Simulation summary

When Al2Ga4O9(0001) surface (space group P-3c1) is calculated with r2SCAN meta-GGA, the surface energy per unit area is 1.2 J/m^2.
When Pd4H3 (space group R-3m) is calculated with rev-vdW-DF2, the formation energy from the elements is -0.1 eV/atom.